{"formula": "ScNiAl2", "sg": "Cmcm", "xc": "r2SCAN", "ρ_calc [g/cc]": 4.15, "energy relative to competing phases [meV per atom]": -53, "energy of cohesion [eV atom⁻¹]": 4.65, "DOS(EF) [per eV per atom]": 0.40}
{"formula": "L12 ZrIr3", "xc": "r2SCAN", "ρ_calc [g/cc]": 17.92, "energy of cohesion [eV atom⁻¹]": 7.57, "DOS(EF) [per eV per atom]": 0.63}
{"formula": "Sn2C8(P2O7)", "sg": "R-3", "xc": "r2SCAN+rVV10", "ρ_calc [g/cc]": 2.92, "energy of cohesion [eV atom⁻¹]": 6.19, "DOS(EF) [per eV per atom]": 0.003}
{"formula": "MgVSi2O6", "sg": "R3", "xc": "r2SCAN+U", "ρ_calc [g/cc]": 4.18, "energy relative to competing phases [meV per atom]": 135}
{"formula": "LiGaH4", "sg": "I4_1/amd", "xc": "r2SCAN", "ρ_calc [g/cc]": 2.14, "energy relative to competing phases [meV per atom]": 28, "energy of cohesion [eV atom⁻¹]": 2.43}
{"formula": "Fe2P2O7", "sg": "P21/c", "xc": "r2SCAN+U", "ρ_calc [g/cc]": 3.89, "energy relative to competing phases [meV per atom]": -19}
{"formula": "SrNb3O6", "sg": "P6_322", "case": "treated as non-magnetic", "xc": "r2SCAN", "ρ_calc [g/cc]": 5.37, "energy of cohesion [eV atom⁻¹]": 6.66, "DOS(EF) [per eV per atom]": 0.286}
{"formula": "Zn2SiS4", "sg": "I-4", "xc": "PBE", "ρ_calc [g/cc]": 3.30, "energy relative to competing phases [meV per atom]": 41, "energy of cohesion [eV atom⁻¹]": 3.44}